DFT results

| compound | symmetry | case | method | surface energy [J/m2] |
|---|---|---|---|---|
| cotunnite-type barium chlorobromide | - | (0 0 1)-oriented surface | r²SCAN+rVV10 | 0.30 |
| MnAgF6 | P-1 | (0 1 0)-oriented surface | r²SCAN | 0.19 |